Calculated properties

[ωB97M-V//ωB97X-D3(BJ)] gas-phase elimination of an atomic chlorine anion from CFClBr₂⁻ to leave CFBr₂ (remark: not checked against measurements): dissociation energy at 0 K = 0.91 eV
[ωB97M-V//ωB97X-D3(BJ)] gas-phase dissociation GaF3(PMe3)⁺ (in loosely held pieces) → GaF3 + PMe3⁺ (remark: not checked against measurements): dissociation energy at 0 K = 0.27 eV
[ωB97M-V//ωB97X-D3(BJ)] the gas-phase dissociation Co(SiCl3)(CO)4⁻ → Co(SiCl3)(CO)3⁻ + CO (remark: not checked against measurements; the double hybrid and the other functionals disagree): dissociation energy at 0 K = 0.03 eV
[ωB97M-V//ωB97X-D3(BJ)] the gas-phase dissociation RhCp(SMe2)⁻ → Rh(SMe2) + Cp⁻ (remark: not checked against measurements): dissociation energy at 0 K = 1.90 eV
[ωB97M-V//ωB97X-D3(BJ)] gas-phase dissociation ZnMe(NCO)⁻ → ZnMe + NCO⁻ (remark: not checked against measurements): dissociation energy at 0 K = 1.33 eV
[ωB97M-V//ωB97X-D3(BJ)] gas-phase dissociation B(CH2SiMe3)Cl2⁺ → BCl2⁺ + CH2SiMe3 (remark: not checked against measurements): dissociation energy at 0 K = 2.45 eV
[ωB97M-V//ωB97X-D3(BJ)] splitting of MnH(CO)⁺ in vacuum into neutral MnH and the CO cation (remark: not checked against measurements; unsure, as CCSD(T) disagrees; a ground state's spin is unsure): dissociation energy at 0 K = 8.19 eV
[ωB97M-V//ωB97X-D3(BJ)] the gas-phase dissociation TiCpF⁻ → TiCp⁻ + F (remark: not checked against measurements; a ground state's spin is unsure): dissociation energy at 0 K = 6.50 eV